Calculated properties

anatase TiO₂ supercell of 16 formula units with 1 Ca substituting for Ti and 2 F for O, most stable configuration found, cell and ions fully relaxed, P-4m2 symmetry, ideal anatase axes (a ≤ b), single-domain response at fixed strain, T = 0 K
functional: r²SCAN+rVV10 with PBEsol's Born charges and ε∞
remark: this method missed its lab check
orientationally averaged static dielectric constant: 40.5
total (electronic + ionic) dielectric constant along a: 48.5
static relative permittivity along the b axis: 48.5
static dielectric constant along c: 24.6

orthorhombic Pca2_1 ZrO₂:Y (6.25% of cation sites) with compensating vacancies on 1.56% and additional uncompensated vacancies on 1.56% of the O sites, unstressed, disorder represented by a single Zr₃₀Y₂O₆₂ quasirandom cell
functional: r²SCAN+rVV10
remark: not checked against measurements
ε_r^S (static, mean): 26.0
mean electronic dielectric constant: 5.18
static dielectric tensor component ε_11 at fixed strain, with 1 along the long axis a: 21.3
κ along b (static, fixed strain): 26.7
ε_cc(0) at fixed strain, c being the polar axis: 29.9

yttrium–germanium co-doped tetragonal Hf₀.₅Zr₀.₅O₂ (P42/nmc), on 6.25% and 3.12% of cation sites respectively, with 1.56% of O sites vacant as compensation, unstressed, disorder represented by a single Zr₁₅Hf₁₄Y₂GeO₆₃ quasirandom cell
functional: DFT (PBEsol)
remark: the same calculation in r2SCAN+rVV10 missed its lab check
ε_r^S (static, mean): 37.3
lowest principal low-frequency permittivity at constant strain, electronic plus ionic: 22.3
ε_2^S (static, ε_1^S ≤ ε_2^S ≤ ε_3^S, principal values): 42.1
maximum principal static dielectric constant, strain-clamped: 47.3

polar orthorhombic ZrO₂ (space group 29) with cation-site Mg at 3.12% and compensating O vacancies on 1.56% of the O sublattice, (001) film, -2% biaxial strain, one Zr₃₁MgO₆₃ SQS
functional: r²SCAN+rVV10
remark: not checked against measurements
ε_r^S (static, mean): 23.6
ε_⊥ (static, normal to the film plane, fixed strain): 27.2
mean electronic dielectric constant: 4.99
static dielectric tensor component ε_11 at fixed strain, with 1 along the long axis a: 19.8
κ along b (static, fixed strain): 23.8
ε_cc(0) at fixed strain, c being the polar axis: 27.2

a (100) superlattice of rutile TiO2 and GeO2, 3 and 3 cation planes in turn, stress-free, space group P2/m, the ideal rutile cell's axes, single domain at 0 K and fixed strain
functional: r²SCAN+rVV10 with PBEsol's Born charges and ε∞
remark: this method missed its lab check; undoped rutile TiO2 comes out much too soft
orientationally averaged static dielectric constant: 60.0
static ε_r normal to the layers: 26.4
total (electronic + ionic) dielectric constant along a: 26.4
static relative permittivity along the b axis: 40.9
static dielectric constant along c: 113

anatase TiO2 with 1 V for Ti and 1 N for O in 8 formula units, lowest arrangement found, stress-free, space group Cm, the ideal anatase cell's axes a ≤ b, single domain at 0 K and fixed strain
functional: DFT (PBEsol)
remark: the same calculation in r2SCAN+rVV10 missed its lab check
orientationally averaged static dielectric constant: 49.3
total (electronic + ionic) dielectric constant along a: 56.5
static relative permittivity along the b axis: 60.6
static dielectric constant along c: 30.8

P42/nmc-phase Hf₀.₅Zr₀.₅O₂ whose cation sites are 18.8% Yb and whose O sites are 4.69% vacant, the vacancies compensating the dopant, unstressed, disorder represented by a single Hf₁₃Zr₁₃Yb₆O₆₁ quasirandom cell
functional: r²SCAN+rVV10
remark: this method missed its lab check; nearer to cubic than to tetragonal
ε_r^S (static, mean): 31.3
lowest principal low-frequency permittivity at constant strain, electronic plus ionic: 27.0
ε_2^S (static, ε_1^S ≤ ε_2^S ≤ ε_3^S, principal values): 29.6
maximum principal static dielectric constant, strain-clamped: 37.2

perovskite SrTiO₃ with 1 substitutional Ga_Ti and 1 interstitial H in 8 formula units, lowest-energy config. found, stress = 0, SG Pm, pseudocubic a ≤ b ≤ c, single domain, 0 K, const. strain
functional: DFT (LDA)
remark: the same calculation in r2SCAN+rVV10 missed its lab check; functionals disagree over twofold along one direction; functionals disagree on whether it's polar; the cell is polar, so this may be a frozen ferroelectric's response; omits the quantum motion that keeps real SrTiO3 non-polar
orientationally averaged static dielectric constant: 187
total (electronic + ionic) dielectric constant along a: 98.2
static relative permittivity along the b axis: 145
static dielectric constant along c: 317

polar orthorhombic ZrO₂ (space group 29) with cation-site La at 6.25% and compensating O vacancies on 1.56% of the O sublattice, (001) film, -3% biaxial strain, one Zr₃₀La₂O₆₃ SQS
functional: r²SCAN+rVV10
remark: not checked against measurements
ε_r^S (static, mean): 24.5
ε_⊥ (static, normal to the film plane, fixed strain): 28.7
mean electronic dielectric constant: 5.05
static dielectric tensor component ε_11 at fixed strain, with 1 along the long axis a: 20.6
κ along b (static, fixed strain): 24.3
ε_cc(0) at fixed strain, c being the polar axis: 28.7

(Y, Nb) co-doped monoclinic HfO₂ (P21/c) with 6.25% Y and 6.25% Nb on the cation sites, in-plane cell vectors of the polar phase's (001) plane scaled by 0% biaxial strain, own orientation of lowest energy, one special quasi-random Hf₂₈Y₂Nb₂O₆₄ cell
functional: r²SCAN+rVV10
remark: not checked against measurements
ε_r^S (static, mean): 18.3
out-of-plane static dielectric constant (constant strain, long axis parallel to the film normal, twofold axis perpendicular to it): 15.2
mean electronic dielectric constant: 4.69
lowest principal low-frequency permittivity at constant strain, electronic plus ionic: 14.8
ε_2^S (static, ε_1^S ≤ ε_2^S ≤ ε_3^S, principal values): 19.7
maximum principal static dielectric constant, strain-clamped: 20.4

anatase TiO2 with 4 interstitial H and 1 Ti vacancy in 8 formula units, most stable of the configurations tested, unstressed P1 structure, axes as in ideal anatase with a ≤ b, single-domain constant-strain values at 0 K
functional: r²SCAN+rVV10 with PBEsol's Born charges and ε∞
remark: this method missed its lab check
orientationally averaged static dielectric constant: 36.1
total (electronic + ionic) dielectric constant along a: 44.8
static relative permittivity along the b axis: 44.8
static dielectric constant along c: 18.5

gadolinium–germanium co-doped tetragonal ZrO₂ (P42/nmc), on 6.25% and 3.12% of cation sites respectively, with 1.56% of O sites vacant as compensation, unstressed, disorder represented by a single Zr₂₉Gd₂GeO₆₃ quasirandom cell
functional: DFT (r2SCAN)
remark: the same calculation in r2SCAN+rVV10 missed its lab check
ε_r^S (static, mean): 37.4
lowest principal low-frequency permittivity at constant strain, electronic plus ionic: 21.4
ε_2^S (static, ε_1^S ≤ ε_2^S ≤ ε_3^S, principal values): 43.5
maximum principal static dielectric constant, strain-clamped: 47.3

P21/c HfO₂ with 6.25% of the cations replaced by In, charge-balanced by O vacancies at 1.56% site concentration, unstressed, disorder represented by a single Hf₃₀In₂O₆₃ quasirandom cell
functional: DFT (PBEsol)
ε_r^S (static, mean): 18.0
lowest principal low-frequency permittivity at constant strain, electronic plus ionic: 14.9
ε_2^S (static, ε_1^S ≤ ε_2^S ≤ ε_3^S, principal values): 18.7
maximum principal static dielectric constant, strain-clamped: 20.3

TiO₂ in the rutile structure, (110) film at +3% biaxial strain, space group Ima2, the ideal rutile cell's axes a ≤ b, single domain at 0 K and fixed strain
functional: r²SCAN+rVV10 with PBEsol's Born charges and ε∞
remark: this method missed its lab check; the cell is polar, so this may be a frozen ferroelectric's response; undoped rutile TiO2 comes out much too soft
orientationally averaged static dielectric constant: 183
zero-frequency dielectric constant for E ⊥ film plane: 103
total (electronic + ionic) dielectric constant along a: 118
static relative permittivity along the b axis: 118
static dielectric constant along c: 313

P21/c Hf₀.₂₅Zr₀.₇₅O₂ with 3.12% of the cations replaced by Ca, charge-balanced by O vacancies at 1.56% site concentration, unstressed, disorder represented by a single Zr₂₄Hf₇CaO₆₃ quasirandom cell
functional: hybrid DFT (HSE06)
ε_r^S (static, mean): 18.6
lowest principal low-frequency permittivity at constant strain, electronic plus ionic: 15.8
ε_2^S (static, ε_1^S ≤ ε_2^S ≤ ε_3^S, principal values): 19.4
maximum principal static dielectric constant, strain-clamped: 20.7

polar orthorhombic (Pca21) HfO2, (111) film at -2% biaxial strain
functional: DFT (r2SCAN)
remark: not checked against measurements
ε_r^S (static, mean): 20.4
ε_⊥ (static, normal to the film plane, fixed strain): 21.9
mean electronic dielectric constant: 4.72
static dielectric tensor component ε_11 at fixed strain, with 1 along the long axis a: 18.2
κ along b (static, fixed strain): 22.0
ε_cc(0) at fixed strain, c being the polar axis: 21.1

P21/c monoclinic phase of Hf₀.₅Zr₀.₅O₂ with Ti dopants occupying 6.25% of cation sites, in-plane cell vectors of the polar phase's (111) plane scaled by +1% biaxial strain, own orientation of lowest energy, one special quasi-random Hf₁₅Zr₁₅Ti₂O₆₄ cell
functional: DFT (PBEsol)
remark: not checked against measurements
ε_r^S (static, mean): 22.0
static permittivity normal to the film at fixed strain, with its long axis at about 55° to the film's normal, its twofold axis at about 55° to the film's normal and the normal within its obtuse angle: 23.5
mean electronic dielectric constant: 5.47
lowest principal low-frequency permittivity at constant strain, electronic plus ionic: 18.1
ε_2^S (static, ε_1^S ≤ ε_2^S ≤ ε_3^S, principal values): 23.4
maximum principal static dielectric constant, strain-clamped: 24.6

polar orthorhombic ZrO₂ (space group 29) with cation-site Ba at 3.12% and compensating O vacancies on 1.56% of the O sublattice, (111) film, 0% biaxial strain, one Zr₃₁BaO₆₃ SQS
functional: DFT (PBEsol)
remark: not checked against measurements
ε_r^S (static, mean): 26.6
ε_⊥ (static, normal to the film plane, fixed strain): 26.9
mean electronic dielectric constant: 5.48
static dielectric tensor component ε_11 at fixed strain, with 1 along the long axis a: 23.1
κ along b (static, fixed strain): 28.3
ε_cc(0) at fixed strain, c being the polar axis: 28.4

tetragonal polymorph of ZrO₂ (P42/nmc), epitaxially strained to the (011) plane of the polar phase at +2% biaxial strain, in its own lowest-energy orientation
functional: r²SCAN+rVV10
remark: this method missed its lab check; linear only in small fields; functionals disagree widely
ε_r^S (static, mean): 84.3
ε_⊥ at constant strain (4-fold axis in-plane): 45.9
lowest principal low-frequency permittivity at constant strain, electronic plus ionic: 17.5
ε_2^S (static, ε_1^S ≤ ε_2^S ≤ ε_3^S, principal values): 45.9
maximum principal static dielectric constant, strain-clamped: 189.4

Si/Ce co-doped tetragonal HfO₂ (P42/nmc) with 6.25% Si and 6.25% Ce on the cation sites, unstressed, disorder represented by a single Hf₂₈Si₂Ce₂O₆₄ quasirandom cell
functional: DFT (r2SCAN)
remark: the same calculation in r2SCAN+rVV10 missed its lab check; the tetragonal cell is distorted, and is tetragonal only on average; the cell is held, and may deform if free; linear only in small fields
ε_r^S (static, mean): 39.6
lowest principal low-frequency permittivity at constant strain, electronic plus ionic: 19.3
ε_2^S (static, ε_1^S ≤ ε_2^S ≤ ε_3^S, principal values): 45.4
maximum principal static dielectric constant, strain-clamped: 54.0

cerium-doped tetragonal-phase Hf₀.₅Zr₀.₅O₂ (P42/nmc), doping level 18.8% of cation sites, unstressed, disorder represented by a single Hf₁₃Zr₁₃Ce₆O₆₄ quasirandom cell
functional: DFT (PBEsol)
remark: the same calculation in r2SCAN+rVV10 missed its lab check; the tetragonal cell is distorted, and is tetragonal only on average
ε_r^S (static, mean): 35.7
lowest principal low-frequency permittivity at constant strain, electronic plus ionic: 28.0
ε_2^S (static, ε_1^S ≤ ε_2^S ≤ ε_3^S, principal values): 33.8
maximum principal static dielectric constant, strain-clamped: 45.2

P42/nmc-phase ZrO₂ whose cation sites are 6.25% Ga and whose O sites are 1.56% vacant, the vacancies compensating the dopant, in-plane cell vectors of the polar phase's (001) plane scaled by -1% biaxial strain, own orientation of lowest energy, one special quasi-random Zr₃₀Ga₂O₆₃ cell
functional: DFT (r2SCAN)
remark: the same calculation in r2SCAN+rVV10 missed its lab check
ε_r^S (static, mean): 42.0
ε_⊥ at constant strain (4-fold axis in-plane): 56.0
lowest principal low-frequency permittivity at constant strain, electronic plus ionic: 18.8
ε_2^S (static, ε_1^S ≤ ε_2^S ≤ ε_3^S, principal values): 51.1
maximum principal static dielectric constant, strain-clamped: 56.2

monoclinic (P21/c) HfO2 with Sc on 12.5% of the cation sites and F on 6.25% of the anion sites, stress-free, one quasi-random Hf28Sc4O60F4 cell
functional: DFT (r2SCAN)
ε_r^S (static, mean): 16.9
lowest principal low-frequency permittivity at constant strain, electronic plus ionic: 14.4
ε_2^S (static, ε_1^S ≤ ε_2^S ≤ ε_3^S, principal values): 17.7
maximum principal static dielectric constant, strain-clamped: 18.5

silicon-doped tetragonal-phase Hf₀.₅Zr₀.₅O₂ (P42/nmc), doping level 6.25% of cation sites, in-plane cell vectors of the polar phase's (001) plane scaled by -1% biaxial strain, own orientation of lowest energy, one special quasi-random Hf₁₅Zr₁₅Si₂O₆₄ cell
functional: DFT (r2SCAN)
remark: the same calculation in r2SCAN+rVV10 missed its lab check; the tetragonal cell is distorted, and is tetragonal only on average
ε_r^S (static, mean): 30.5
ε_⊥ at constant strain (4-fold axis in-plane): 34.9
lowest principal low-frequency permittivity at constant strain, electronic plus ionic: 19.2
ε_2^S (static, ε_1^S ≤ ε_2^S ≤ ε_3^S, principal values): 33.8
maximum principal static dielectric constant, strain-clamped: 38.4

P21/c monoclinic phase of Hf₀.₅Zr₀.₅O₂ with Sn dopants occupying 6.25% of cation sites, unstressed, disorder represented by a single Hf₁₅Zr₁₅Sn₂O₆₄ quasirandom cell
functional: DFT (PBEsol)
ε_r^S (static, mean): 19.2
lowest principal low-frequency permittivity at constant strain, electronic plus ionic: 15.8
ε_2^S (static, ε_1^S ≤ ε_2^S ≤ ε_3^S, principal values): 19.9
maximum principal static dielectric constant, strain-clamped: 21.9

tetragonal (P42/nmc) ZrO2 with Y on 12.5% of the cation sites and F on 6.25% of the anion sites, stress-free, one quasi-random Zr28Y4O60F4 cell
functional: DFT (r2SCAN)
remark: the same calculation in r2SCAN+rVV10 missed its lab check; the tetragonal cell is distorted, and is tetragonal only on average
ε_r^S (static, mean): 60.8
lowest principal low-frequency permittivity at constant strain, electronic plus ionic: 20.2
ε_2^S (static, ε_1^S ≤ ε_2^S ≤ ε_3^S, principal values): 49.6
maximum principal static dielectric constant, strain-clamped: 112.8

monoclinic (P21/c) ZrO2 with Ca on 3.12% of the cation sites and compensating vacancies on 1.56% of the O sites, clamped to the polar phase's (001) plane at +1% biaxial strain, in its own lowest orientation, one quasi-random Zr31CaO63 cell
functional: DFT (PBEsol)
remark: not checked against measurements
ε_r^S (static, mean): 21.2
out-of-plane static dielectric constant (constant strain, long axis parallel to the film normal, twofold axis perpendicular to it): 17.5
mean electronic dielectric constant: 5.25
lowest principal low-frequency permittivity at constant strain, electronic plus ionic: 17.3
ε_2^S (static, ε_1^S ≤ ε_2^S ≤ ε_3^S, principal values): 23.0
maximum principal static dielectric constant, strain-clamped: 23.4

tetragonal (P42/nmc) ZrO2 with B on 6.25% of the cation sites and compensating vacancies on 1.56% of the O sites, stress-free, one quasi-random Zr30B2O63 cell
functional: DFT (PBEsol)
remark: the same calculation in r2SCAN+rVV10 missed its lab check; the tetragonal cell is distorted, and is tetragonal only on average
ε_r^S (static, mean): 32.0
lowest principal low-frequency permittivity at constant strain, electronic plus ionic: 27.7
ε_2^S (static, ε_1^S ≤ ε_2^S ≤ ε_3^S, principal values): 31.0
maximum principal static dielectric constant, strain-clamped: 37.2

P42/nmc-phase ZrO₂ whose cation sites are 12.5% In and whose O sites are 3.12% vacant, the vacancies compensating the dopant, unstressed, disorder represented by a single Zr₂₈In₄O₆₂ quasirandom cell
functional: hybrid DFT (HSE06)
remark: the same calculation in r2SCAN+rVV10 missed its lab check
ε_r^S (static, mean): 51.3
lowest principal low-frequency permittivity at constant strain, electronic plus ionic: 20.7
ε_2^S (static, ε_1^S ≤ ε_2^S ≤ ε_3^S, principal values): 54.0
maximum principal static dielectric constant, strain-clamped: 79.1

Al–Ce co-doped polar o-phase ZrO₂ (Pca2_1) with Al on 6.25% and Ce on 3.12% of cation sites, compensated by vacancies on 1.56% of O sites, unstressed, disorder represented by a single Zr₂₉Al₂CeO₆₃ quasirandom cell
functional: DFT (PBEsol)
ε_r^S (static, mean): 28.2
static dielectric tensor component ε_11 at fixed strain, with 1 along the long axis a: 22.8
κ along b (static, fixed strain): 29.5
ε_cc(0) at fixed strain, c being the polar axis: 32.2

monoclinic (P21/c) Hf0.5Zr0.5O2 with Nb on 12.5% of the cation sites and compensating vacancies on 3.12% of the cation sites, stress-free, one quasi-random Zr14Hf13Nb4O64 cell
functional: hybrid DFT (HSE06)
ε_r^S (static, mean): 19.6
lowest principal low-frequency permittivity at constant strain, electronic plus ionic: 16.4
ε_2^S (static, ε_1^S ≤ ε_2^S ≤ ε_3^S, principal values): 20.2
maximum principal static dielectric constant, strain-clamped: 22.2

tetragonal (P42/nmc) ZrO2 with La on 6.25% of the cation sites and Nb on 6.25% of the cation sites, clamped to the polar phase's (001) plane at -2% biaxial strain, in its own lowest orientation, one quasi-random Zr28La2Nb2O64 cell
functional: r²SCAN+rVV10
remark: this method missed its lab check
ε_r^S (static, mean): 40.1
static ε_r normal to the film (constant strain, C_4 axis along the film normal): 22.0
lowest principal low-frequency permittivity at constant strain, electronic plus ionic: 22.0
ε_2^S (static, ε_1^S ≤ ε_2^S ≤ ε_3^S, principal values): 47.8
maximum principal static dielectric constant, strain-clamped: 50.7